Calculated properties

We ran DFT-r2SCAN on Zr6Pt16Si7 in Fm-3m, No. 225 and found that its magnetization M is 0.00 Bohr magnetons per atom.
When Cs2TlAlH6 in Fm-3m, No. 225 is calculated with PBE0, the magnetization M is 0.00 Bohr magnetons per atom.
When Li8Ta8OS15 in P3m1, No. 156 is calculated with DFT-r2SCAN, the magnetization M is 0.00 Bohr magnetons per atom.
We ran DFT-PBE on Ni2O(PO4) in I41/amd and found that its magnetization M is 0.00 Bohr magnetons per atom.
When FeCo2Ir in Fm-3m is calculated with DFT-r2SCAN, the magnetization M is 2.02 Bohr magnetons per atom.
We ran DFT-r2SCAN on Zr3Cd in P6_3/mmc, No. 194 and found that its magnetization M is 0.21 Bohr magnetons per atom.
We ran DFT-r2SCAN on FePd2Au in I4/mmm and found that its magnetization M is 0.99 Bohr magnetons per atom.
When KAcF4 in P-6 is calculated with DFT-r2SCAN, the magnetization M is 0.00 Bohr magnetons per atom.
When Li2BaSrH6 in Fm-3m is calculated with DFT-r2SCAN, the magnetization M is 0.00 Bohr magnetons per atom.
When BaNiF6 in R-3m is calculated with r2SCAN+U, the magnetization M is 0.00 Bohr magnetons per atom.
When Cs3NiO2(O2)2 in P-1, No. 2 is calculated with r2SCAN+U (remark: the magnetic order is undecided), the magnetization M is 0.30 Bohr magnetons per atom.
When K4Li2Hg2S5 in Fmm2, No. 42 is calculated with r2SCAN+rVV10, the magnetization M is 0.00 Bohr magnetons per atom.
When Hf5Os3 in P6_3/mcm, No. 193 is calculated with DFT-PBE, the magnetization M is 0.00 Bohr magnetons per atom.
We ran DFT-PBE on manganese sulfate (MnSO4) in Pc, No. 7 and found that its magnetization M is 0.00 Bohr magnetons per atom.
We ran r2SCAN+rVV10 on Tl2Au4Se3 in Pmmn and found that its magnetization M is 0.00 Bohr magnetons per atom.
We ran DFT-r2SCAN on NaPd3Si2 in Imm2 and found that its magnetization M is 0.00 Bohr magnetons per atom.